Simulation summary

Within r2SCAN, the (210) surface plane of CaAuIn [No. 62] is found to have a WF of 3.46 eV. Measurements on NbO2 (P42/mnm) find a density of 5.9 g/cm³ (rutile type). Measurements on NbO2 (tetragonal, I41/a) find a cohesive energy of 6.9272 eV per atom (0 K). Within r2SCAN, rutile NbO2 [P42/mnm] is found to have a volumetric mass density of 5.87 g/cm^3, a decomposition energy (negative if stable) of 51 meV/atom, a cohesive energy per atom of 6.78 eV atom⁻¹ and a N(E$_{F}$) of 0.48 per eV per atom. Within r2SCAN+rVV10 with HSE06 band edges, GeO$_{2}$(100) (P4$_{2}$/mnm) deposited on CrN(100) (Fm$\bar{3}$m), coincidence cell 2 is found to have a valence band step from CrN to GeO$_{2}$ of -2.63 eV and a conduction band step from CrN to GeO$_{2}$ of -0.498 eV. PtSi(100) (Pnma) deposited on MnIr(110) (P4/mmm) was studied in r2SCAN+rVV10, where its W$_{sep}$ equals 3.93 J m-2, its smallest cross-interface atomic separation equals 2.23 Å and its work function of PtSi minus that of MnIr equals 0.256 eV. Fm-3m Al(100) on Cmcm ZrSi(010), fit 3 was studied in r2SCAN+rVV10, where its W$_{sep}$ equals 2.29 J m-2, its smallest cross-interface atomic separation equals 2.43 Å and its work function of Al minus that of ZrSi equals -0.232 eV. I4/mmm Ba2HfS4(001) on Fm-3m SrS(100) was studied in r2SCAN+rVV10 with HSE06 band edges, where its valence band step from SrS to Ba$_{2}$HfS$_{4}$ equals 0.521 eV and its conduction band step from SrS to Ba$_{2}$HfS$_{4}$ equals -1.27 eV. PdSi(111) (Pnma) deposited on W(110) (Im$\bar{3}$m) was studied in r2SCAN+rVV10, where its W$_{sep}$ equals 4.57 J m-2, its smallest cross-interface atomic separation equals 2.53 Å and its work function of PdSi minus that of W equals -0.108 eV. Cu(100) (Fm$\bar{3}$m) deposited on AlInN$_{2}$(100) (Pmc2$_{1}$) [wurtzite (11-20)] was studied in r2SCAN+rVV10, where its smallest cross-interface atomic separation equals 2.00 Å and its interface dipole potential step ΔV equals 0.582 eV. V$_{3}$C$_{2}$ [No. 63] was studied in r2SCAN+rVV10, where its DFT (r2SCAN+rVV10) work of adhesion to the magnesium (0001) surface equals 2.36 J m-2 and its adhesion-to-cohesion ratio for contact with magnesium (0001) at the r²SCAN-rVV10 level equals 1.667. In0.3125Al0.6875As0.1875P0.8125/GaAs on GaAs(001) was studied in HSE06 + spin-orbit coupling, where its conduction band step from In$_{0.3125}$Al$_{0.6875}$As$_{0.1875}$P$_{0.8125}$ to GaAs equals -0.0654 eV, its valence band step from GaAs to In$_{0.3125}$Al$_{0.6875}$As$_{0.1875}$P$_{0.8125}$ equals -0.694 eV, its theoretical bandgap of In$_{0.3125}$Al$_{0.6875}$As$_{0.1875}$P$_{0.8125}$ equals 2.06 eV and its theoretical bandgap of GaAs equals 1.30 eV. The (112) surface plane of Sc$_{3}$Ga$_{4}$ [No. 71] was studied in r2SCAN, where its surface energy γ equals 1.19 J m-2. Within r2SCAN+rVV10, Fm-3m Th(100) on Fm-3m PrN(100) (remark: this method failed a lab check: work of separation) is found to have a W$_{sep}$ of 2.44 J m-2. P-3m1 SrMg2Bi2(10-11) on P63mc BeO(11-20) was studied in r2SCAN+rVV10, where its W$_{sep}$ equals 0.341 J m-2, its smallest cross-interface atomic separation equals 2.26 Å and its interface dipole potential step ΔV equals 0.564 eV. Within r2SCAN+rVV10, Nb(110) (Im$\bar{3}$m) deposited on LaCu$_{2}$(10$\bar{1}$1) (P6/mmm) is found to have a W$_{sep}$ of 2.91 J m-2, a smallest cross-interface atomic separation of 2.55 Å and a work function of Nb minus that of LaCu$_{2}$ of 1.54 eV. Within r2SCAN+rVV10, LiTl(100) (Pm$\bar{3}$m) deposited on NiSi(001) (Pnma) is found to have a W$_{sep}$ of 2.01 J m-2, a smallest cross-interface atomic separation of 2.52 Å and a work function of LiTl minus that of NiSi of -1.64 eV. Within r2SCAN+rVV10, Ti$_{2}$GaN(0001) (P6$_{3}$/mmc) deposited on ZrS$_{2}$(0001) (P$\bar{3}$m1) (remark: this method failed a lab check: work of separation) is found to have a W$_{sep}$ of 2.70 J m-2.